DFT results

r2SCAN on r2SCAN+rVV10 geometries gives a surface Si atom (bonded to H and 3 Si, and to Co of the adsorbate; 0.1 Å below the adsorbate-free surface's top heavy atom) beside the adsorbed product of the step Si-H* + CoCp(CO)2 → Si-Co(CO)2* + CpH on H-terminated Si(100)-(2×1) (one H per dimer atom) (θ = 0.85 nm⁻²) (remark: the product may have lower forms) a ground-state Bader charge of Si of 0.48 e and a Bader charge on core-ionised Si, counting the hole's positive charge of -0.89 e. PBE0-D3(BJ)/SMD//B3LYP-D4 with no outer waters gives the aqueous conversion of [Mo(HPO4)(H2O)5]⁺ (octahedral, quartet, ligand bound by 1 phosphoryl O, protonated at phosphoryl O) to [Mo(H2PO4)(OH)(H2O)4]⁺ (octahedral, quartet, ligand bound by 1 phosphoryl O, protonated at phosphoryl O ×2) (balanced by liquid water; ligand, in any protonation state: phosphate) (remark: not checked against measurements) a standard Gibbs energy change at 25 °C of 0.1 kJ/mol. r²SCAN predicts that an In atom (bonded to 4 O and 1 H; to 6 O without the defect; 1.87 Å from the defect) at interstitial H (charge -1; as H on metal; nearest metals Zn at 1.8 Å, In at 1.9 Å, Ga at 2.6 Å, Ga at 3.0 Å and In at 3.0 Å) in non-crystalline In–Ga–Zn oxide with [In]:[Ga]:[Zn] = 3:2:1 (remark: not checked against measurements; a learned potential made the glass; usually not the lowest form at this charge; without the cell's charged background, about 0.2 eV higher per unit of positive charge; with the core hole its sign may differ) has an In 1s XPS binding energy shift (initial-state approximation) referenced to the mean of all In sites in the defect-free film of 0.06 eV and an initial-state contribution to the In 1s binding energy shift, referenced to the same atom with no defect present of -0.22 eV. r2SCAN+rVV10 gives the etch step (*N)SiF3 + PF3(g) → *N(PF2) + SiF4(g) (PF3 breaking the last Si-N back bond; once the site has reacted with 2 HF) on NH₂/NH-terminated β-Si₃N₄(0001) (6.0 NH₂/nm², 6.0 NH/nm²) (simulation cell of 1.50 nm²) (remark: this method missed its lab check on barriers) an activation barrier relative to the adsorbed reactants of 1.91 eV, a ΔETS vs. isolated reactants of 1.56 eV, an Ea,rev (from an intermediate) of 2.02 eV and an overall barrier height (greatest energy of any state above any preceding one, desorption steps included) of 1.91 eV. HSE06 at r2SCAN's lattice gives B on Al's site next to Zr on Al's site in wurtzite AlN (space group P63mc) (charge +1, C1 symmetry, local vibrational mode: the highest of 3 found about its light atoms, in a phonon gap) (remark: its lab check passed, but had no case like this; the structure may be metastable in r2SCAN; the defect has a further local mode, which wasn't calculated) an ω_harm of 624 cm^-1. ωB97M-V/SMD//B3LYP-D4 gives the Ge-Ge bond oxidation of GeH(GeH₃)₂-GeH₃ (germanium cluster model) by peracetic acid with HF in aqueous solution (+3 explicit H2O, [preassociated etchant] = 1 M, one-step oxidation) (remark: this method missed its lab check; the change with temperature is unreliable; B3LYP-D4 and ωB97M-V disagree, so the saddle may be misplaced; probably too high, as this functional overestimates saddles with a long O-O bond; ωB97M-V's barriers for Ge and SiGe are far above those from measured etch rates) a largest free energy barrier at 80 °C measured from the reactants or any preceding minimum of 154.9 kJ/mol and a log10 of the per-bond transition state theory rate in s⁻¹ at 80 °C with 1 M preformed etchant complex of -10.1. rev-vdW-DF2 gives splitting of RuO(CH₂CHCHCH₂)* into co-products RuO* and CH₂CHCHCH₂* on the (10-15) face of ruthenium (remark: this method missed its lab check; a bond is so stretched that an adsorbate may be little more than its pieces) a forward activation barrier from the adsorbed reactant of 0.25 eV. ωB97X-D3(BJ) gives the reactant complex of the gas-phase protolysis Ta(CH3)3Cl2 + HCl → Ta(CH3)2Cl3 + CH4 (singlet) a scissile Ta–C bond distance of 2.14 Å, a Ta-C MBO (bond broken on reaction) of 1.12, a scissile H–Cl bond distance of 1.29 Å, a H-Cl MBO (bond broken on reaction) of 0.95, a r_Ta–Cl (bond formed during the reaction) of 4.01 Å and a MBO of the Ta–Cl bond that forms in the reaction of 0.06.